monoclinic GePb₃C₃Sn in Pm was studied in PET-MAD-S 1.6 (machine-learned potential), where its wavenumber of the lowest-lying optical phonon at the Brillouin zone centre (negative if imaginary) equals 38.60 cm-1.

trigonal TiO₂ in P3₁21 (-0.5% uniaxial strain along [0001]) was studied in LDA (remark: doubtful), where its harmonic average of the effective mass of holes over crystal directions equals 1.601 mₑ. Measurements on unstrained TiO2 (anatase, I41/amd) find a hole mass of 0.8 m_e (298 K).

Within PBE, B2 TaRu in Pm3̄m (remark: without LO-TO splitting) is found to have a maximum zone-center phonon frequency (no LO-TO splitting) of 138 cm-1.

Ni2MnGa in Fm-3m (+4.5% biaxial strain in the (111) plane, other dimensions held) was studied in PBEsol, where its mean nearest-neighbor separation equals 2.469 Å, its minimum first-shell distance around Ga equals 2.464 Å and its distance from Ga to its farthest first-shell neighbor equals 2.575 Å.

HfGeO4 in P-4m2 was studied in revPBE, where its effective mass of electrons equals 0.25 mₑ.

orthorhombic SrRbI₃ in Pnma was studied in PBE, where its effective mass of electrons equals 0.29 mₑ.

Within LDA, LiGaSiO4 in C2/m is found to have an effective mass of electrons of 0.42 mₑ.

Within HSE03, monoclinic Ir₃RhO₈ in P2/m is found to have a theoretical electronic band gap of 0.0 eV.

cubic SnZrBa₂O₆ in Fm3̄m was studied in PBEsol, where its effective mass of electrons equals 0.46 mₑ.

monoclinic Sn₂Ge₃SiN₈ in Pm (+2% biaxial strain in the (001) plane) was studied in PBE0@PBE, where its theoretical minimum vertical band gap equals 3.050 eV.

Within rVV10, monoclinic ZnSiSe₃ in Cm (at 0.5 GPa) is found to have a unit-cell parameter a of 14.66 Å, a lattice parameter b of 3.615 Å, a unit cell dimension c of 9.146 Å, a crystal density of 4.547 g/cc, a mean nearest-neighbor separation of 2.397 Å and a minimum first-shell distance around Si of 2.309 Å.

Within HSE03, Cs2SnBrClI4 in I4mm (+3% biaxial strain in the (001) plane) is found to have a theoretical minimum vertical band gap of 1.367 eV.